Calculated properties

r2SCAN+rVV10 gives Ga$_{4}$SrO$_{7}$ in C2/c a formation energy per atom of -2.34 eV/atom.